DFT results

bare rutile SnO2(110), ordered monolayer of the thiol C8H18S (R-SH → RS* + H*, R = octyl, H* on a surface anion), 3.11 molecules/nm², 2 per cell by BEEF-vdW on rev-vdW-DF2 geometries (remark: this kind of calculation missed its lab check; sensitive to the slab's thickness; such changes were mostly too negative) → work function shift relative to the uncoated surface, from the vacuum potential step in the absence of band bending -1.33 eV
gas-phase reaction ZnCl(NEtMe) → ZnCl(NHMe) + C2H4 by r²SCAN-D4//PBE0-D3(BJ) (remark: not checked against measurements) → ΔH_rxn at 298 K 90.6 kJ/mol
diamond cubic Si, Si-vacancy-assisted migration of Si-site As, path: the lowest for long-range travel, charge -1 by r²SCAN (remark: a change of spin could lower the barrier) → E_mig 1.37 eV
amorphous InGaZnO4 with 6.9 OH groups/nm², surface O atom (bonded to Ga, and to Zn of the adsorbate; 0.7 Å above the adsorbate-free surface's top heavy atom) beside the adsorbed product of the step O-H* + O-ZnEt* → (O)2Zn* + C2H6 (earlier: ZnEt2 binds at O-H and loses Et as C2H6), coverage = 0.86/nm2 by r²SCAN+rVV10 (remark: one small patch, and a learned potential made the glass; the surface is metastable, as it has a lower form; the product may have lower forms) → O-Ga bond distance 1.81 Å, d(O–Zn_ads) 1.80 Å
*SiH3SiHSiH3 decomposition to *SiH3SiH + *SiH3 over the Si-terminated (021) facet of ZrSi2 (lattice constants c < a < b) by harmonic transition-state theory on r²SCAN+rVV10//rev-vdW-DF2 (remark: the same calculation in rev-vdW-DF2 missed its lab check on barriers; an earlier saddle may be higher) → decadic logarithm of the forward rate coefficient in s⁻¹ at 200 °C 8.6, decadic logarithm of the forward rate coefficient in s⁻¹ at 300 °C 9.3, decadic logarithm of the forward rate coefficient in s⁻¹ at 400 °C 9.8
reaction Ti(N(CH3)2)* + H* → Ti* + HN(CH3)2* on Al-terminated Al3Ti(110) by harmonic transition-state theory on RPBE//rev-vdW-DF2 (remark: the program warned about an electronic state; a lower minimum lies just before the saddle) → log10 k_fwd (s⁻¹ per site, unit coverages) at 200 °C -2.0, log10 k_fwd (s⁻¹ per site, unit coverages) at 300 °C 0.7, log10 k_fwd (s⁻¹ per site, unit coverages) at 400 °C 2.5
gaseous Si(CF3)Cl3 by PBE0-D3(BJ) → dipole moment of the molecule, μ 1.21 D, HOMO level -9.73 eV, computed HOMO-LUMO energy gap 9.00 eV, zero-point vibrational energy (ZPVE) 52.7 kJ/mol, S°_298 396 J/(mol K), harmonic ν̃ of the most intense IR band 1152 cm-1
hydrogenated amorphous silicon carbon nitride (SiCN:H) with 39 at.% H (model composition Si36N22C28H54), reaction Si-H + HF → Si-F + H2 of one molecule with one Si-H bond, at one 1.5 Å bond picked for a low product, with the attacked Si bonded to 1 H, 2 N and 1 C, and the leaving H to 1 Si by transition-state theory on r²SCAN+rVV10 (remark: not checked against measurements; the glass is a bond-switching model; no tunnelling or back reaction) → lg A at 900 °C (prefactor A in s⁻¹, incl. ZPVE contribution) 12.3
cubic AlRu (Pm-3m), under uniaxial compression along [100], all other stress components relaxed by r²SCAN → frequency of the softest non-translational phonon mode in a small supercell under 14% compressive strain (negative values denote imaginary modes) 2.55 THz, frequency of the softest non-translational phonon mode in a small supercell under 16% compressive strain (negative values denote imaginary modes) 1.94 THz
Mo at the [1-100](11-24) STGB in hcp Ru (tilt axis [1-100], boundary plane (11-24)), 0.65 nm² per solute atom by GGA-PBEsol (remark: the same calculation in r2SCAN missed its lab check) → energy change on moving the solute from a substitutional site in bulk Ru to the most stable segregation site -0.17 eV
adsorbed CH2CHCCH on silicon-terminated MoSi2(10-11) (hexagonal polymorph) by RPBE//rev-vdW-DF2 (remark: the same calculation in rev-vdW-DF2 missed its lab check on binding energies) → ΔG_ads (harmonic approximation, 200 °C, 10 Pa) -0.86 eV, ΔG_ads (harmonic approximation, 300 °C, 10 Pa) -0.54 eV, ΔG_ads (harmonic approximation, 400 °C, 10 Pa) -0.21 eV
Co at the Σ7 (321)[-111] symmetric tilt grain boundary in bcc W, most favorable interstitial site, 1 solute per 0.94 nm² of boundary by r²SCAN (remark: this method missed its lab check) → dopant or impurity segregation energy, bulk W substitutional site as zero (negative if trapped) -0.61 eV
CH3C(CH)OH* on Al/Co-terminated CoAl(110) by rev-vdW-DF2 → q_ads (Bader) -0.97 e, ΔΦ_ads at an area of 0.91 nm² per adsorbate -0.67 eV, upper end of the adsorbate's harmonic vibrational spectrum 3436 cm-1
the reaction Ir(CH2CHCH2)(CO)3(g) → Ir(s) + CH2CCH2(g) + 3 CO(g) + 1/2 H2(g) by ωB97M-V with measured sublimation enthalpies (remark: this method missed its lab check) → reaction enthalpy at 298 K 2.27 eV
SiO2(101) surface in the α-cristobalite phase with a silanol number of 4.9 OH/nm² (single silanols), etch step (*O)3GeF + HF(g) + H2O(g) → (*O)2GeF2 + *OH + H2O(g) (HF breaking the Ge-O back bond, with H2O as the proton's relay; Ge in place of the reacting Si atom), lateral cell size: 1.63 nm² by RPBE//r²SCAN+rVV10 (remark: not checked against measurements) → co-adsorption energy of the two reactant molecules (negative if bound) -0.78 eV, energy of the separated products relative to the separated reactants for the best site found 0.05 eV, reaction energy from separated reactants to adsorbed products 0.24 eV
free-standing Hf0.5Zr0.5O2 slab (parent phase: monoclinic P21/c, orientation: (001), cation layers: 2), Hf/Zr/Hf/Zr plane sequence, bare faces by HSE06 on r²SCAN+rVV10 geometries (remark: not checked against measurements; it may have no barrier to the lower form; only metastable) → surface formation energy (mean of both faces) 1.77 J/m^2, energy measured from that of the bulk P21/c monoclinic structure 1468.8 meV per cation, magnitude of the vacuum-level offset between the two faces 0.09 eV
near-interface regular oxygen atom, a-Al2O3 on a-InGa3Zn2O8, 1.2 Å into the amorphous Al2O3 from interface 1, total charge +1, reaction: O-H → H on another O, sought towards the channel's middle by HSE06 (remark: one path at one site in one model; the reactants have a lower arrangement; the products have a lower arrangement; not checked against measurements) → reaction energy ΔE_r (E_FS − E_IS) -0.59 eV
gas-phase reaction W(OiPr)5 → W(OiPr)4 + OiPr by ωB97M-V//PBE0-D3(BJ) (remark: not checked against measurements) → DH_298 (bond dissociation enthalpy) 324.2 kJ/mol, reaction Gibbs free energy at 298 K and 1 bar 268 kJ/mol, reaction Gibbs free energy at 500 K and 1 bar 228 kJ/mol, reaction Gibbs free energy at 700 K and 1 bar 189 kJ/mol
WSi2, (2 2 -1) face, C11b structure, unreconstructed, vicinal to (110), lowest-energy edge termination in PBEsol at midway chemical potentials, whose least coordinated atom is Si with 5 neighbours, with 1 more Si atom per period than the crystal and its terraces would have by GGA-PBEsol (remark: not checked against measurements) → surface formation energy (chemical potentials midway between the pure elements' limits) 2.51 J/m^2
the reaction SiClF3* → SiF3* + Cl* on Si-terminated C49-TiSi2(021) (axes a < c < b) by r²SCAN+rVV10//rev-vdW-DF2 (remark: the same calculation in rev-vdW-DF2 missed its lab check; the saddle is mainly another motion than the bond's breaking) → transition-state energy relative to the adsorbed reactant 0.42 eV, transition-state energy relative to the gas-phase reactant 0.16 eV
interstitial H in amorphous Ga-Zn oxide (Ga:Zn = 2:1), 168-atom sample no. 1, Fermi level at the conduction band minimum, against ½H2 by HISS (remark: a learned potential made the glass; not checked against measurements) → formation energy of the most favorable site in the +1 charge state -0.10 eV, energy of formation at the most favourable site (charge -1, only the hydride included at -1) -0.42 eV
gas-phase reaction La(iPr-fmd)3 + HF → LaF(iPr-fmd)2 + HiPr-fmd, iPr-fmd: N,N'-diisopropylformamidinato by ωB97M-V//PBE0-D3(BJ) (remark: not checked against measurements) → ΔH_rxn at 298 K -36.4 kJ/mol, reaction Gibbs free energy at 298 K and 1 bar -57 kJ/mol, reaction Gibbs free energy at 500 K and 1 bar -74 kJ/mol, reaction Gibbs free energy at 700 K and 1 bar -91 kJ/mol
one Cr atom on free-standing monolayer 1H-MoSe2 with one Mo vacancy by r²SCAN+rVV10 (remark: not checked against measurements; the atom falls into the opening, which then holds it; leaving the opening costs more) → energy barrier for passing through the monolayer from the landing site 0.00 eV
trigonal Ta2N (P-31m), Mo dopant on a Ta site (MoTa), Δμ_i ≤ 0 and vacancy E_f ≥ 0 as the only bounds on the rich limits, no limits from other compounds by r²SCAN (remark: not checked against measurements) → defect formation energy of dissolved Mo, Ta-rich chemical potentials, bulk Mo reference 1.07 eV, defect formation energy of dissolved Mo, N-rich chemical potentials, bulk Mo reference -0.47 eV